| Crystal | Space group | Method | Ratio of the density of states at the Fermi level to its mean on the emptier side | Mean density of states on the emptier side [per eV per atom] |
|---|---|---|---|---|
| Li3Sc3Pt2Sn3 | No. 44 | DFT (r2SCAN) | 0.67 | 0.30 |